Calculations on Co/Si-terminated CoSi2(110) with F in a subsurface interstitial position (the most weakly bound atom of an adsorbed layer of 4.9 F atoms/nm² (4 per cell), with the others left on the surface, most stable site up to 2.15 Å deep) with BEEF-vdW on rescaled rev-vdW-DF2 geometries (remark: the same calculation in rev-vdW-DF2 missed its lab check on pure metals; metastable, as a structure with a displaced host atom lies over 1 eV lower) yield an energy relative to F on the surface of 3.68 eV.

Calculations on subsurface F_i below the stepped Ir(211) surface (the most weakly bound atom of an adsorbed layer of 9.6 F atoms/nm² (7 per cell), with the others left on the surface, most stable site up to 2.15 Å deep) with RPBE on rescaled rev-vdW-DF2 geometries (remark: the same calculation in rev-vdW-DF2 missed its lab check on pure metals; metastable, as a structure with a displaced host atom lies over 1 eV lower) yield an energy relative to F on the surface of 5.27 eV.

With r²SCAN+rVV10 on rescaled rev-vdW-DF2 geometries, we obtain for interstitial fluorine just below the silicon-terminated (10-12) surface of TaSi2 (the most weakly bound atom of an adsorbed layer of 9.8 F atoms/nm² (10 per cell), with the others left on the surface, most stable site 2.15 to 4.3 Å deep) (remark: the same calculation in rev-vdW-DF2 missed its lab check on pure metals; the layer reconstructs the surface, and other reconstructions may be lower; metastable, as a structure with a displaced host atom lies lower; reference state: metastable, as a structure with a displaced host atom lies lower) an energy relative to F on the surface of 3.33 eV.

Calculations on Co/Si-terminated CoSi(100) with F in a subsurface interstitial position (1.3 F atoms/nm², most stable site up to 2.15 Å deep) with RPBE on rescaled rev-vdW-DF2 geometries (remark: the same calculation in rev-vdW-DF2 missed its lab check on pure metals) yield an energy relative to F on the surface of 5.28 eV.

Calculations on interstitial fluorine just below the aluminum-terminated (100) surface of RuAl (the most weakly bound atom of an adsorbed layer of 5.6 F atoms/nm² (4 per cell), with the others left on the surface, most stable site 2.15 to 4.3 Å deep) with rev-vdW-DF2 (remark: this method missed its lab check on pure metals; reference state: has an imaginary mode, so a lower structure may lie near) yield an energy relative to F on the surface of 4.96 eV.